First-principles data

Hf3TiSe5Te3 (P3m1), at 8 GPa by LDA → density of electronic states g(E) within roughly 0.4 eV on either side of the Fermi level 0.330 states/eV per atom
FrAlO2 (Fd-3m, No. 227) by PET-MAD-S 1.6+D3(BJ) (machine-learned potential) → minimum optical phonon frequency ω_min at the Γ point (imaginary modes negative) 95.66 cm^-1
Cd2HgZnS4 (R3m, No. 160), +3% uniaxial strain along [1-100] by r²SCAN → energy relative to the unstrained structure 3.509 meV atom⁻¹, axial stress under uniaxial loading (tensile positive) 1.598 GPa
SrScZn2Ga2 (P-3m1, No. 164) by SevenNet-l3i5 (machine-learned potential) → enthalpy of formation -0.48 eV per atom
MnPt2Ga (P4/mmm, No. 123) by r²SCAN (remark: not the ground state) → density ρ 14.51 g cm⁻³, mean NN distance 2.715 angstrom, a-axis length 4.016 angstrom, unit-cell parameter c 3.654 angstrom, mean bond length between the Pt site and its 8 nearest neighbours 2.715 angstrom
Lu2Pb2O7 (Fd-3m, No. 227) by r²SCAN → enthalpy of formation -2.26 eV per atom
CdZn4STe4 (I-4) by HSE (remark: without LO-TO splitting) → highest Γ-point phonon frequency 274 cm^-1
BaSr3Cd2Sb4 (Cm, No. 8) by r²SCAN → enthalpy of formation -1.03 eV per atom
MnFe2Pt3 (P2/m, No. 10) by PET-OMat-S (machine-learned potential) (remark: not the ground state) → minimum optical phonon frequency ω_min at the Γ point (imaginary modes negative) 57.54 cm^-1
Cu2CdTiS4 (I-42m, No. 121), -1.5% uniaxial strain along [100] by GGA-PBEsol → energy relative to the unstrained structure 0.486 meV atom⁻¹, axial stress under uniaxial loading (tensile positive) -0.525 GPa
CdCuSb2 (Amm2) by HISS+SOC → calculated band gap 0.00 eV
YRuGa5 (P4/mmm, No. 123) by vdW-DF3-opt2 → enthalpy of formation -0.48 eV per atom